With PET-OMat-S (machine-learned potential), we obtain for Heusler Ni2MnGe a volume of 12 Å3/atom.
With hybrid DFT (HSE06), we obtain for sphalerite-type cadmium telluride a theoretical electronic band gap of 1.3 eV. In the lab, CdTe (F-43m) shows a band gap of 1.45 eV (bulk).